Li2GaScO4 in I-4, tetragonal
functional: LDA+U
remark: doubtful
hole conductivity effective mass (directional harmonic mean): 4.953 m₀

Pt6Zn2N in Fm-3m, cubic, lattice fixed to that of Ni6Zn2N
functional: HISS
calculated electronic band gap: 0.0 eV

Zr2Pt3In2 in R-3m
functional: DFT-r2SCAN
volume per atom: 20 Å³/atom

ordered Ga0.6Al0.4P0.4Sb0.6 in R3m, rhombohedral, lattice fixed to that of Ga3Al2P2As3
functional: DFT-PBEsol
N(E) within ~0.2 eV of E_F: 0.061 states/eV per atom